Within AMSET without the carriers' screening of phonons (r2SCAN's bands fitted to HSE06's, with spin-orbit coupling), SnSiO3 [R-3] is found to have an electron mobility at n = 10¹⁹ cm⁻³ and 900 K (AMSET) of 3 cm2/V·s. Pb2TeSe [R-3m] was studied in AMSET without the carriers' screening of phonons (r2SCAN's bands fitted to HSE06's, with spin-orbit coupling), where its electron mobility at n = 10¹⁹ cm⁻³ and 900 K (AMSET) equals 124 cm2/V·s.